transition-state theory on r²SCAN+rVV10 gives a lone Ru adatom at a square-microfaceted A step on Os(0001) (remark: this method missed its lab check on barriers) a per-path rate constant for interlayer hopping down the step at 25 °C of 0.022 s⁻¹, a per-path rate constant for interlayer hopping down the step at 100 °C of 17 s⁻¹, a per-path rate constant for interlayer hopping down the step at 250 °C of 32000 s⁻¹ and a per-path rate constant for interlayer hopping down the step at 400 °C of 2.1e+06 s⁻¹.